DFT results

Task: estimate the r2SCAN+rVV10 with HSE06 band edges result for a hexagonal Zr5Si3(10-10) contact to cubic HfPdSn(110) (remark: this method failed a lab check: a barrier's change between two metals on one substrate).
Answer: n-type barrier height 0.364 eV and p-type barrier height 0.217 eV

Q: What does r2SCAN+rVV10 give for the hexagonal Zn(0001)/tetragonal AlInAs2(100) [zincblende (110)] interface?
A: The d_min (film–substrate) is 2.50 Å and the interface dipole potential step ΔV is -0.300 eV.

Task: estimate the HSE06 + spin-orbit coupling result for the InP0.875Sb0.125–GaAs0.3125Sb0.6875 heterointerface on GaSb(001).
Answer: ΔEc (GaAs0.3125Sb0.6875 relative to InP0.875Sb0.125) 0.143 eV, ΔEv (InP0.875Sb0.125 relative to GaAs0.3125Sb0.6875) -0.539 eV, calculated bandgap of InP0.875Sb0.125 0.696 eV and calculated bandgap of GaAs0.3125Sb0.6875 0.300 eV

Q: What does r2SCAN+rVV10 with HSE06 band edges give for an orthorhombic Ir2Si(010) contact to γ-Sr2GeSe4(100) (remark: this method failed a lab check: a barrier's change between two metals on one substrate)?
A: The n-type barrier height is 1.24 eV and the p-type barrier height is 1.40 eV.

Q: What does r2SCAN+rVV10 give for the orthorhombic Cu3Ge(001)/hexagonal WC(11-20) interface?
A: The work of separation W_sep is 3.33 J/m^2, the d_min (film–substrate) is 1.96 Å and the contact potential difference V_CPD is -0.0359 eV.

Q: What does r2SCAN give for 4H-SiC with an amorphous Nb0.5Zr0.5O1.64N0.41 overlayer (remark: a learned potential made the glass)?
A: The density of the dielectric is 4.80 g/cm^3 and the high-frequency dielectric constant of the insulator is 5.20.

Task: estimate the r2SCAN+rVV10 result for the cubic ZrN(100)/cubic BaMoO3(100) interface.
Answer: work of separation W_sep 2.16 J/m^2, d_min (film–substrate) 2.14 Å and contact potential difference V_CPD -1.16 eV

Q: What does r2SCAN give for Pt alloyed with Ru (T = 550 K)?
A: The segregation free energy at grain boundaries (ΔF_seg) is 0.069 eV, the solute segregation energy at the strongest trapping site is -0.165 eV and the misfit volume ΔV is -1.81 Å^3.

Task: estimate the r2SCAN+rVV10 with HSE06 band edges result for P42/nmc ZrO2(001) on Pnma Sn2S3(001).
Answer: ΔEv (ZrO2 relative to Sn2S3) -3.23 eV and ΔEc (ZrO2 relative to Sn2S3) 1.23 eV

Task: estimate the r2SCAN+rVV10 result for Pm-3n Nb3Ge(100) on Fm-3m Ag(100), fit 4.
Answer: work of separation W_sep 2.65 J/m^2, d_min (film–substrate) 2.64 Å and contact potential difference V_CPD -0.574 eV

Task: estimate the r2SCAN+rVV10 result for Pbam PbZrO3(100) on F-43m InSb(110).
Answer: work of separation W_sep 0.361 J/m^2, d_min (film–substrate) 2.21 Å and interface dipole potential step ΔV -0.228 eV

Task: estimate the r2SCAN+rVV10 result for P4/mmm FePt(001) on I4/mmm Pt2Si(112).
Answer: work of separation W_sep 3.96 J/m^2, d_min (film–substrate) 2.27 Å and contact potential difference V_CPD -0.797 eV

Q: What does r2SCAN+rVV10 with HSE06 band edges give for the rhombohedral GeSb2Te4(0001)/tetragonal KInTe2(110) heterointerface, lattice match 2?
A: The ΔEv (GeSb2Te4 relative to KInTe2) is -0.0932 eV and the ΔEc (GeSb2Te4 relative to KInTe2) is -1.48 eV.

Q: What does r2SCAN+rVV10 give for the rock-salt NbN(100)/tetragonal HgCdTe2(001) [zincblende (100)] interface?
A: The d_min (film–substrate) is 2.85 Å and the interface dipole potential step ΔV is -0.954 eV.

Task: estimate the r2SCAN+rVV10 with HSE06 band edges result for R-3m SrSn2As2(0001) on Pnma YScO3(110) (remark: this method failed a lab check: a barrier's change between two metals on one substrate).
Answer: n-type barrier height 2.78 eV and p-type barrier height 3.53 eV

Q: What does r2SCAN+rVV10 with HSE06 band edges give for Pm-3m RuAl(110) on F-43m AlAs(110) (remark: this method failed a lab check: a barrier's change between two metals on one substrate)?
A: The n-type barrier height is 0.792 eV and the p-type barrier height is 1.19 eV.